Formula	Space group	Functional	Result
MgCrTiS4	Imma	r2SCAN meta-GGA	Cr 3d orbital occupancy per atom 4.6; Cr 3d-band center vs. EF (occupied states) -3.11 eV; Ti 3d orbital occupancy per atom 2.6; Ti 3d-band center vs. EF (occupied states) -2.85 eV; S 3p orbital occupancy per atom 4.9; S 3p-band center vs. EF (occupied states) -3.87 eV
V13Cr3	Amm2	r2SCAN meta-GGA	density of states at the Fermi energy 1.13 per eV per atom